Computed values

[r2SCAN+rVV10] C7H8Br2Pd (Pnma): energy above the ground-state hull = 177 meV/atom, cohesive energy = 4.48 eV/atom, crystal density = 2.90 g/cm^3